Task: estimate the DFT-LDA result for Si4C3Ge (P-43m) (+3% biaxial strain in the (001) plane) (remark: doubtful: the k-mesh, or the interpolation on it, may be too coarse).
Answer: density of states within about 0.2 eV of the Fermi level 0.133 states/eV per atom

Task: estimate the DFT (PBEsol) result for HfRh2Ga (I4/mmm).
Answer: density of states within about 0.2 eV of the Fermi level 0.259 states/eV per atom, mean Fermi velocity 7.199 10⁵ m/s, shear modulus (Hill average) 77.23 GPa, Young's modulus (Hill average) 206.3 GPa, elastic constant C11 270.0 GPa and elastic constant C12 173.7 GPa

Task: estimate the SCAN result for Nb3W (Pm-3n).
Answer: density of states within about 0.2 eV of the Fermi level 1.190 states/eV per atom

Q: What does WC give for Hg2Cd3 (C2/m)?
A: The density of states within about 0.2 eV of the Fermi level is 0.298 states/eV per atom.

Q: What does DFT (PBEsol) give for EuMg6In2 (P4/mmm) (remark: doubtful)?
A: The density of states within about 0.2 eV of the Fermi level is 0.637 states/eV per atom and the spin polarisation near the Fermi level is 36.75 %.

Q: What does WC give for ZrMoIr6 (P4/mmm)?
A: The density of states within about 0.2 eV of the Fermi level is 0.429 states/eV per atom.

Task: estimate the DFT (PBEsol) result for MgV2Se4 (C2/m).
Answer: density of states within about 0.2 eV of the Fermi level 0.496 states/eV per atom, shear modulus (Hill average) 39.84 GPa, Young's modulus (Hill average) 101.5 GPa, Poisson's ratio (Hill average) 0.274, longitudinal speed of sound in a polycrystal 4.748 km/s and transverse speed of sound in a polycrystal 2.648 km/s

Task: estimate the DFT-LDA result for Pt2Si (I4/mmm) (+5.4% shear strain between [110] and [001]).
Answer: density of states within about 0.2 eV of the Fermi level 0.245 states/eV per atom, mean Fermi velocity 10.46 10⁵ m/s, energy relative to the unstrained cell 8.933 meV/atom and shear stress 3.565 GPa